{"formula": "gas-phase reaction between Rh(hfac)(CO)2 and Al(CH3)2Cl that forms RhCl(CO)2 and Al(hfac)(CH3)2", "case": "hfac: hexafluoroacetylacetonate", "xc": "transition-state theory with Eckart tunneling on PBE0-D3(BJ)//ωB97X-D3(BJ)", "remark": "not checked against measurements; overstated, as the saddle lies below the reactants", "log10 of the rate constant in cm³ molecule⁻¹ s⁻¹ (100 °C, high-pressure limit)": -10.8, "log10 of the rate constant in cm³ molecule⁻¹ s⁻¹ (200 °C, high-pressure limit)": -11.9, "log10 of the rate constant in cm³ molecule⁻¹ s⁻¹ (300 °C, high-pressure limit)": -12.6, "log10 of the rate constant in cm³ molecule⁻¹ s⁻¹ (400 °C, high-pressure limit)": -13.0}
{"formula": "CF2 adsorbed on α-cristobalite SiO2(101) with 4.9 NH2 per nm²", "case": "coverage 0.61 per nm², intact", "xc": "r²SCAN+rVV10", "remark": "not checked against measurements; the surface is metastable, as it has a lower form; at best metastable, as a reacted form is lower in r2SCAN+rVV10", "adsorption energy (negative if bound) [eV]": -0.61}
{"formula": "gas-phase protolysis NbH3Cp2 + HCl → NbH2Cp2Cl + H2", "xc": "ωB97M-V//ωB97X-D3(BJ)", "Eckart tunneling factor at the highest transition state (100 °C)": 1.2, "Eckart tunneling factor at the highest transition state (200 °C)": 1.1, "Eckart tunneling factor at the highest transition state (300 °C)": 1.1, "Eckart tunneling factor at the highest transition state (400 °C)": 1}
{"formula": "an extra Be atom in amorphous Ta50N32O18", "case": "relaxed from the largest voids, mean over sites", "xc": "RPBE on r²SCAN geometries", "remark": "the same calculation in r2SCAN missed its lab check; a learned potential made the glass; single hops understate the barrier to diffusion", "barrier of the easiest single hop [eV]": 1.09, "solution energy at the easiest hop's saddle (against bulk Be) [eV]": 0.53}
{"formula": "O vacancy near the amorphous SiO2/β-Ga2O3(-201) interface", "case": "1.7 Å into the β-Ga2O3 from interface 1, total charge +2, reaction: H in the O vacancy + H on a nearby anion → the vacancy + H2", "xc": "r²SCAN", "remark": "one path at one site in one model; the reactants have a lower arrangement; not checked against measurements", "forward barrier [eV]": 1.07, "reaction energy (final less initial state) [eV]": 0.44}
{"formula": "m-HfO2", "case": "pair made of substitutional nitrogen on the oxygen site and substitutional scandium on the hafnium site, charge +1, spin 1/2, on the O site with 3 Hf at a mean 2.08 Å, about C1 symmetry, nucleus: Hf with 6 O at 2.05 to 2.24 Å and 1 N at 2.22 Å, 2.22 Å from the atom with the most spin", "xc": "HSE", "net spin on the atom (in its Voronoi cell) [electrons]": -0.004, "net p spin on the atom (in its PAW sphere) [electrons]": -0.001, "net d spin on the atom (in its PAW sphere) [electrons]": -0.006}
{"formula": "amorphous Ga-Zn mixed oxide with a molar Ga-to-Zn ratio of 5:1", "case": "O atom (bonded to 3 Ga; 2.60 Å from the defect) at interstitial H (charge +1; as a hydroxyl; nearest metals Ga at 2.3 Å, Ga at 2.3 Å, Ga at 2.5 Å, Ga at 3.3 Å and Ga at 3.3 Å)", "xc": "LAK on r²SCAN geometries", "remark": "such values missed their lab check; a learned potential made the glass", "quadrupole coupling C_Q of ¹⁷O [MHz]": 5.49}
{"formula": "shorted MFM stack of RuAl(110)/o-Hf0.5Zr0.5O2(001) (Pca21)/RuAl(110)", "case": "film 8 cation planes thick, ordered alloy, RuAl (CsCl type) coherently strained to the film, abrupt single-domain model, polarization relative to cubic fluorite, top interface with 1/2 H added per outermost cation, polarized away from the top interface", "xc": "r²SCAN+rVV10", "remark": "not checked against measurements", "shift of the top interface's electron barrier from the stoichiometric interface's [eV]": -0.16}
{"formula": "clean Ta-terminated θ-TaN(0001)", "case": "ordered monolayer of the phosphonic acid C18H39O3P (R-PO(OH)2 → RPO3H* + ½ H2, R = octadecyl), grafting density 4.48 molecules/nm², 1 per simulation cell", "xc": "r²SCAN+rVV10 on rev-vdW-DF2 geometries", "remark": "not checked against measurements; the uncoated surface has a lower, rebuilt form", "reaction energy per molecule (from the uncoated surface and the gas, negative if favourable) [eV]": -4.76}
{"formula": "hydroxylated m-ZrO2(001) at a bridging OH coverage of 7.5 nm⁻²", "case": "Si atom (in C3H9Si; bonded to 3 C, and to O of the surface) of the adsorbed product of the step O-H* + SiMe3(NMe2) → O-SiMe3* + HNMe2, coverage = 0.93/nm2", "xc": "HSE06 ΔSCF on r²SCAN+rVV10 geometries", "remark": "its lab check passed, but had no case like this; the product may have lower forms", "core-level Si 2p3/2 binding energy (from the vacuum level of the adsorbate-free surface, calibrated to one measured line) [eV]": 105.55}
{"formula": "missing O atom with H added, near the boundary of amorphous La2O3 on amorphous SiO2", "case": "z = 0.3 Å into amorphous SiO2, with z = 0 at interface 1", "xc": "HSE", "remark": "one site in one model; includes a wider rearrangement of the stack; its depth differs with its charge; not checked against measurements", "binding energy (positive if bound) relative to a free H atom (Fermi level at the CBM of amorphous La2O3) [eV]": 2.99}
{"formula": "C-type Dy2O3", "case": "substitutional rhodium on the dysprosium site, Wyckoff 8a site, 6-fold coordinated by O, mean neighbour distance 2.28 Å", "xc": "HSE", "highest stable charge [e]": 2}
{"formula": "H-free amorphous silicon oxycarbide with 9 at.% C (Si42C10O64 model)", "case": "reaction Si-C + HBr → Si-Br + H-C of one molecule with one Si-C bond, one site selected for low TS energy, d(Si–C) = 1.97 Å, attacked Si with 2 O and 2 C neighbors, leaving C with 4 Si, ∠Si–C–Si = 84°, 104°, 129° from the attacked bond", "xc": "transition-state theory on r²SCAN+rVV10", "remark": "not checked against measurements; the glass is a bond-switching model; may be several orders of magnitude too high; no tunnelling or back reaction", "log10 of the rate constant in s⁻¹ (once the molecule is beside the bond, 25 °C)": -10.1, "log10 of the rate per bond in s⁻¹ (in equilibrium with the gas at 1 bar, 25 °C)": -13.5}
{"formula": "hydroxyl-terminated wurtzite ZnO(0001) with bridging OH at a surface density of 5.6 nm⁻²", "case": "surface O atom (bonded to 2 Zn, and to In of the adsorbate; 0.1 Å above the adsorbate-free surface's top heavy atom) beside the adsorbed product of the step O-InMe(dmp)* + H2O → O-In(OH)(dmp)* + CH4 (earlier: InMe2(dmp) binds at O-H and loses Me as CH4; dmp = 3-dimethylaminopropyl), coverage = 0.92/nm2", "xc": "r²SCAN ΔSCF on r²SCAN+rVV10 geometries", "remark": "its lab check passed, but had no case like this; the slab has an unscreened polarization field; the product may have lower forms", "final-state (screening) part of the O 1s shift (relative to the substrate's own line) [eV]": -0.17}
{"formula": "amorphous Ta2O5 bearing 4.7 OH groups per square nanometer", "case": "surface O atom (bonded to H and Ta, and to Hf of the adsorbate; level with the adsorbate-free surface's top heavy atom) beside the adsorbed product of the step O-H* + O-Hf(NMe2)3* → (O)2Hf(NMe2)2* + HNMe2 (earlier: Hf(NMe2)4 binds at O-H and loses NMe2 as HNMe2), coverage = 0.79/nm2", "xc": "HSE06 ΔSCF on r²SCAN+rVV10 geometries", "remark": "its lab check passed, but had no case like this; one small patch, and a learned potential made the glass; the surface is metastable, as it has a lower form; the product may have lower forms", "core-level O 1s binding energy (from the vacuum level of the adsorbate-free surface, calibrated to one measured line) [eV]": 537.35, "core-level O 1s binding-energy shift (relative to the substrate's own line) [eV]": 2.04}
{"formula": "Zr(NEtMe)4 adsorbed on hydroxylated bixbyite In2O3(111), with 3.4 bridging OH per nm²", "case": "molecular adsorbate, areal density 0.56 nm⁻²", "xc": "r²SCAN+rVV10", "remark": "at best metastable, as a reacted form is lower in r2SCAN+rVV10; a bond of the surface opens", "shortest bond from adsorbate N to surface In [Å]": 2.42, "shortest bond from adsorbate Zr to surface O [Å]": 2.17, "shortest hydrogen bond (O-H···N, from the surface's H to the acceptor) [Å]": 1.67, "largest change in Zr-N bond length on adsorption [Å]": 0.298, "largest change in C-N bond length on adsorption [Å]": 0.030, "largest change in C-H bond length on adsorption [Å]": -0.015}
{"formula": "amorphous In-Zn mixed oxide with a molar In-to-Zn ratio of 1:5", "case": "Zn atom (bonded to 4 O; 3.01 Å from the defect) at interstitial H (charge -1; as a hydroxyl; nearest metals Zn at 2.4 Å, Zn at 2.4 Å, Zn at 2.6 Å, Zn at 2.8 Å and In at 2.9 Å)", "xc": "HSE06 on r²SCAN geometries", "remark": "such values missed their lab check; a learned potential made the glass; it may ionize in a larger cell; metals trap two of the electrons, and in HSE06 such forms are almost never as stable as charge +1", "quadrupole coupling C_Q of ⁶⁷Zn [MHz]": -23.0}
{"formula": "Zr at an W site in a-W4N", "case": "unweighted average over sites", "xc": "RPBE on r²SCAN geometries", "remark": "not checked against measurements; a learned potential made the glass; only 1 site gave a value; sites were chosen for an easy hop of the host's atom", "binding energy to a neighbouring W vacancy (positive if they attract) [eV]": 0.62, "barrier to hop into a neighbouring W vacancy [eV]": 0.11, "activation energy of the vacancy hop relative to W's own (barrier difference less binding) [eV]": -1.90}
{"formula": "amorphous In-Ga oxide (In:Ga = 1:5)", "case": "O atom (bonded to 1 In and 2 Ga; 2.76 Å from the defect) at an O vacancy (charge 0; the missing O was bonded to 3 Ga; nearest metals Ga at 1.5 Å, Ga at 1.6 Å, Ga at 2.3 Å, In at 3.5 Å and Ga at 3.7 Å)", "xc": "r²SCAN", "remark": "not checked against measurements; a learned potential made the glass; with the core hole its sign may differ", "initial-state O 1s binding-energy shift (relative to its element's mean in the defect-free film) [eV]": 0.04, "initial-state O 1s binding-energy shift (relative to the same atom without the defect) [eV]": -0.21}
{"formula": "amorphous 2:1:3 indium-gallium-zinc oxide", "case": "In atom (bonded to 6 O at 2.08 to 2.59 Å), quenched, defect-free, sample ID 6", "xc": "HSE06 on r²SCAN geometries", "remark": "such values missed their lab check, which had only other elements; a learned potential made the glass; the sign means little, as η is near 1", "quadrupole coupling C_Q of ¹¹⁵In [MHz]": 166}
{"formula": "amorphous In-Ga oxide (In:Ga = 2:1)", "case": "O atom (bonded to 2 In and 1 Ga at 1.87 to 2.20 Å), defect-free, quenched sample 5", "xc": "HSE06 on r²SCAN geometries", "remark": "such values missed their lab check; a learned potential made the glass", "quadrupole coupling C_Q of ¹⁷O [MHz]": 4.39}
{"formula": "β-Si3N4(0001) slab capped with 6.0 NH2/nm² and 6.0 NH/nm²", "case": "etch step (*N)TiF3 + HCl(g) → *NH + TiClF3(g) (HCl breaking the last Ti-N back bond; once the site has reacted with 2 HF; Ti in place of the reacting Si atom; the site also has a dative bond to *NH; the site also has a dative bond to *NH2), in-plane cell area of 1.50 nm²", "xc": "r²SCAN+rVV10", "remark": "the reference surface relaxed to a lower form", "length of the new N-H bond in the product [Å]": 1.01}
{"formula": "Se-substituted N dangling bond with two Si back-bonds near the Si3N4/polar Al0.25Ga0.75N interfaces", "case": "3.3 Å on the a-Si3N4 side of interface 1, Al0.25Ga0.75N(0001) metal face", "xc": "r²SCAN", "remark": "one site in one model; the defect moves or rebonds away from this site; not checked against measurements", "passivation reaction energy (negative if exothermic) exchanging atoms with trigonal Se and N2 molecules (Fermi level at mid-gap of Al0.25Ga0.75N) [eV]": 0.98}
{"formula": "amorphous Ga2O3", "case": "O atom (bonded to 3 Ga at 1.81 to 2.05 Å), defect-free, quenched sample 7", "xc": "r²SCAN", "remark": "such values missed their lab check; a learned potential made the glass", "quadrupole coupling C_Q of ¹⁷O [MHz]": 4.74, "field-gradient asymmetry η": 0.85}